DFT results

When a (0001)-oriented Mg<sub>4</sub>PdAu<sub>3</sub> surface (No. 166) (Au-terminated, with Mg, Au and Mg beneath and, on the other side, Mg-terminated, with Au and Mg beneath) is calculated with r²SCAN, the averaged surface energy E<sub>surf</sub> is 1.08 J m-2 and the mean surface stress (f<sub>xx</sub> + f<sub>yy</sub>)/2 (tension positive) is 0.6 N/m.
We ran r²SCAN on SrBi6O4(PO4)4 (P-1) and found that its hull distance is 0.0 meV per atom, its cohesive energy of the solid is 4.87 eV per atom, its ρ is 6.96 g/cm³ and its formation energy with SOC is -2.005 eV per atom.
We ran HSE06 on a randomly mixed alloy of CdSi<sub>0.125</sub>Ge<sub>0.875</sub>As<sub>2</sub> (No. 122) and found that its computed band gap bowing parameter is 0.13 eV.
When Cu<sub>Hg</sub> in wurtzite-stannite Cu<sub>2</sub>HgSiS<sub>4</sub> (in the growth that favours it most) is calculated with r²SCAN with HSE06 band edges, the defect formation energy at mid-gap is 0.16 eV.
We ran r²SCAN+rVV10 on GaS (No. 12) and found that its out-of-plane distance between a layer's outermost nuclei is 5.04 Å, its interlayer distance in the bulk crystal is 6.77 Å and its shortest interatomic distance between layers is 3.58 Å.
When Li<sub>Mg</sub> in SrMg<sub>2</sub>S<sub>3</sub> (No. 164) is calculated with r²SCAN with HSE06 band edges (remark: further charges may be stable), the ZPL position for electron capture by a center of charge 0 is 3.05 eV, the relaxation energy E<sub>rel</sub> (electron capture, initial charge 0) is 0.75 eV, the mean phonon energy ħω for electron capture at q = 0 is 34 meV, the S (Huang–Rhys, lower bound) for e⁻ capture at q = 0 is 22.0, the classical nonradiative multiphonon (NMP) barrier for electron capture in charge state 0 is 1.76 eV and the emission peak energy for radiative electron capture in charge state 0 is 2.30 eV.
When Ag vacancy in AgCuCdSiTe4 (I-4) (in the growth that favours it most) is calculated with r²SCAN+rVV10 with HSE06 band edges, the charge-state 0 formation energy (E<sub>F</sub> at the VB maximum) is 0.48 eV and the charge-state -1 formation energy (E<sub>F</sub> at the VB maximum) is 0.51 eV.
We ran r²SCAN+rVV10 with HSE06 band edges on O<sub>N</sub> in C<sub>4</sub>H<sub>6</sub>N<sub>8</sub>S<sub>2</sub> (No. 14) (site 4e at 0.07 0.72 0.49, in equilibrium with the phases into which the crystal would decompose) and found that its charge-state +1 formation energy (E<sub>F</sub> at the VB maximum) is -0.58 eV, its charge-state 0 formation energy (E<sub>F</sub> at the VB maximum) is 0.23 eV and its charge-state -1 formation energy (E<sub>F</sub> at the VB maximum) is 3.16 eV.